DFT results

cubic CeO2, Pd_{i}
functional: r²SCAN
remark: this charge state isn't settled
distance between Pd and its nearest neighbor O in the +6 charge state: 1.98 angstrom

cubic SrTiO3 (Pm-3m), Pd_{Sr}
functional: DD-RSH-CAM
distance between Pd and its nearest neighbor O in the +2 charge state: 1.85 angstrom
distance of the Pd atom from the lattice site, charge +2: 1.06 angstrom
distance between Pd and its nearest neighbor O in the +1 charge state: 2.04 angstrom
distance of the Pd atom from the lattice site, charge +1: 0.99 angstrom
distance between Pd and its nearest neighbor O in the 0 charge state: 2.00 angstrom
distance of the Pd atom from the lattice site, charge 0: 1.53 angstrom